- RbSe2 (I4/mmm): PBEsol heat of formation -0.48 eV/atom
- YLi2B2C (I4/mmm): PBEsol minimum optical phonon frequency ω_min at the Γ point (imaginary modes negative) 152.5 cm^-1, ab-plane electron-phonon resistivity at 300 K 27.86 μΩ·cm, phonon resistivity ρph parallel to c at T = 300 K 63.95 μΩ·cm, electron-phonon coupling strength λ 0.518, 300 K electron mean free path 5.513 nm
- PdB (Pnma): PBEsol (remark: without LO-TO splitting) ω_max(Γ) 763 cm^-1
- Ru2Al3 (I4/mmm): LAK heat of formation -0.81 eV/atom